GaMnGe (P4/nmm) by LDA+SOC => density of states within about 0.2 eV of the Fermi energy 0.709 states/eV per atom, max. atomic spin moment m_s 1.628 μ_B, largest magnitude of the atomic orbital moment μ_L 0.023 μ_B; vs experimental value: ordered moment = 1.66 μB (Cu2Sb type, for Mn, M(I) site)
MoVSiC3 (P3m1) by LDA => density of states within about 0.2 eV of the Fermi energy 0.494 states/eV per atom
PdNiIn2Bi (P3m1), +1.5% biaxial strain in the (10-10) plane by vdW-DF3-opt1 => density of states within about 0.2 eV of the Fermi energy 0.501 states/eV per atom
RuCo5Mo2 (Amm2) by HSE03 => density of states within about 0.2 eV of the Fermi energy 0.515 states/eV per atom
Ni3Co3PtMn (Amm2), +1.5% biaxial strain in (010), no Poisson relaxation by PBEsol => density of states within about 0.2 eV of the Fermi energy 1.176 states/eV per atom, spin polarisation in the vicinity of the Fermi level -37.52 %, max. atomic spin moment m_s 3.026 μ_B, strain energy E_s 6.256 meV per atom, mean in-plane stress σ_∥ (positive = tensile) 6.153 GPa
ordered Ta0.5Nb0.5W0.5Mo0.5 (F-43m) by HSE06 => density of states within about 0.2 eV of the Fermi energy 0.598 states/eV per atom, ⟨v_F⟩ 7.819 10⁵ m/s, Hill-averaged shear modulus G_H 63.27 GPa, Hill Young's modulus E_H 175.1 GPa, C11 396.6 GPa, C12 179.3 GPa; vs experimental value: Ta0.5Nb0.5W0.5Mo0.5 (Im-3m): Young's modulus = 220 GPa
TaCa2O3 (Immm), at 12 GPa by revTPSS => density of states within about 0.2 eV of the Fermi energy 0.354 states/eV per atom
AuMgP (P6_3/mmc), at 4 GPa by PBEsol => density of states within about 0.2 eV of the Fermi energy 0.218 states/eV per atom
Cu4PtCo3 (P2/m), (001) biaxial strain, ε = +1.6% by PBEsol => density of states within about 0.2 eV of the Fermi energy 0.987 states/eV per atom, spin polarisation in the vicinity of the Fermi level -62.84 %, max. atomic spin moment m_s 1.717 μ_B, strain energy E_s 2.936 meV per atom, mean in-plane stress σ_∥ (positive = tensile) 2.437 GPa
ScSb (Pm-3m) by HSE06 => density of states within about 0.2 eV of the Fermi energy 0.444 states/eV per atom
Ga2Al2InN3As2 (Cm) by vdW-DF => density of states within about 0.2 eV of the Fermi energy 0.042 states/eV per atom
PtCoTi6 (I4/mmm) by r2SCAN => density of states within about 0.2 eV of the Fermi energy 1.126 states/eV per atom
fcc elemental iron by MS2 (remark: doubtful: the cell isn't fully relaxed) => density of states within about 0.2 eV of the Fermi energy 1.993 states/eV per atom, ⟨v_F⟩ 2.448 10⁵ m/s, spin polarisation in the vicinity of the Fermi level 0.40 %, max. atomic spin moment m_s 2.055 μ_B; vs experimental value: ordered moment = 0.7 μB (γ (fcc), for Fe, approximate, metastable γ-Fe at low temperature)
ordered La3InSn0.5Ge0.5 (F222) by HSE12 => density of states within about 0.2 eV of the Fermi energy 0.625 states/eV per atom
InNi3 (P6_3/mmc), (0001) biaxial strain, ε = +3% by HSE06 => density of states within about 0.2 eV of the Fermi energy 0.339 states/eV per atom, spin polarisation in the vicinity of the Fermi level -32.75 %, max. atomic spin moment m_s 0.676 μ_B
CuGe4Se3Te2 (I4mm), at 1 GPa by optB88-vdW => density of states within about 0.2 eV of the Fermi energy 0.478 states/eV per atom
W5Ti4 (I4/mmm), uniaxial [100] strain of +1.2% by HSE06 => density of states within about 0.2 eV of the Fermi energy 0.829 states/eV per atom, strain energy E_s 0.462 meV per atom, σ (uniaxial, tension positive) 1.939 GPa
Ti2Cu3 (P4/nmm), +3.6% biaxial strain in the (001) plane, other dimensions held by r2SCAN+D3(BJ) => density of states within about 0.2 eV of the Fermi energy 0.354 states/eV per atom, spin polarisation in the vicinity of the Fermi level -4.05 %, max. atomic spin moment m_s 0.342 μ_B, strain energy E_s 34.62 meV per atom, mean in-plane stress σ_∥ (positive = tensile) 10.69 GPa
Pt6CrHf (P4/mmm) by LDA => density of states within about 0.2 eV of the Fermi energy 0.997 states/eV per atom, spin polarisation in the vicinity of the Fermi level 56.09 %, max. atomic spin moment m_s 3.000 μ_B
Al5CoNbTi3 (P4mm), uniaxial strain ∥ [001]: -3%, transverse dimensions constant by PBEsol => density of states within about 0.2 eV of the Fermi energy 0.753 states/eV per atom, strain energy E_s 9.749 meV per atom, σ (uniaxial, tension positive) -6.420 GPa
Ge2Si2C (Imm2), -3.6% biaxial strain in (100), no Poisson relaxation by GFN1-xTB (tight binding) => density of states within about 0.2 eV of the Fermi energy 0.097 states/eV per atom, strain energy E_s 36.49 meV per atom, mean in-plane stress σ_∥ (positive = tensile) -9.537 GPa
Nb4CrMoB4 (P4/m), on the lattice of Nb4CrFeB4 by r2SCAN => density of states within about 0.2 eV of the Fermi energy 0.308 states/eV per atom
ZnHg2Te3 (P-3m1) by PBEsol => density of states within about 0.2 eV of the Fermi energy 0.487 states/eV per atom
InLi3 (I4/mmm), with the lattice vectors of Pd3In by r2SCAN => density of states within about 0.2 eV of the Fermi energy 0.336 states/eV per atom, ⟨v_F⟩ 9.208 10⁵ m/s, C11 41.49 GPa, C12 45.30 GPa, C13 44.09 GPa, C33 37.10 GPa
Ir5CuAl4 (P4/mmm) by LDA => density of states within about 0.2 eV of the Fermi energy 0.274 states/eV per atom
Nb2PtS6 (C2/m) by rev-vdW-DF2 => density of states within about 0.2 eV of the Fermi energy 0.157 states/eV per atom
SnMo4V (Cmmm), at 1.5 GPa by PBEsol => density of states within about 0.2 eV of the Fermi energy 1.002 states/eV per atom
Ni2IrCoSi4 (Pmm2) by r2SCAN => density of states within about 0.2 eV of the Fermi energy 0.246 states/eV per atom, spin polarisation in the vicinity of the Fermi level -18.52 %, max. atomic spin moment m_s 0.485 μ_B
Ni2Mo3Nb3 (P4mm) by r2SCAN => density of states within about 0.2 eV of the Fermi energy 0.907 states/eV per atom, Hill-averaged shear modulus G_H 72.28 GPa, Hill Young's modulus E_H 194.6 GPa, C11 314.3 GPa, C12 135.1 GPa, C13 176.4 GPa
Pb3Sn (Pmmn) by OFR2 => density of states within about 0.2 eV of the Fermi energy 0.239 states/eV per atom
columbium (Nb) (Cccm) by PBEsol => density of states within about 0.2 eV of the Fermi energy 1.097 states/eV per atom
ZrZn2Sb (I-4m2) by MS-PBEl => density of states within about 0.2 eV of the Fermi energy 0.350 states/eV per atom, ⟨v_F⟩ 5.614 10⁵ m/s